Compound & System & Functional & Remark & Result \\
\hline
chlorine transfer from adsorbed SiCl$_2$ to the Si-terminated TiSi(210) surface (b < c < a setting) to form adsorbed SiCl & - & rev-vdW-DF2 & this method missed its lab check & activation barrier relative to the adsorbed reactant 0.14 eV; saddle-point energy with respect to the gaseous reactant -2.33 eV \\
NH* → H* + N* on NH-precovered Ru(0001) (5.9 NH/nm²) & 1.02 nm² cell & rev-vdW-DF2 & this method missed its lab check on clean surfaces' barriers & activation barrier relative to the adsorbed reactant 1.23 eV; reverse activation barrier from the separately adsorbed products 1.36 eV; transition-state destabilization relative to the clean surface, both energies referenced to the gas (positive = less stable) 0.59 eV \\
the reaction Rh(acac)(CO)* → Rh(acac)* + CO* on Al/Rh-terminated RhAl(110) & acac: acetylacetonate & r2SCAN+rVV10//rev-vdW-DF2 & the same calculation in rev-vdW-DF2 missed its lab check; an earlier saddle may be higher & activation barrier relative to the adsorbed reactant 0.43 eV \\
elementary step CH$_2$NH$_2$* → CH$_2$* + NH$_2$* on NiAl(110) with mixed Al/Ni termination & - & rev-vdW-DF2 & this method missed its lab check & activation barrier relative to the adsorbed reactant 1.20 eV \\